Calculated properties

DFT-PBEsol run on tetragonal Pt₂Fe₃ (I4/mmm) finished: computed band-gap energy = 0.00 eV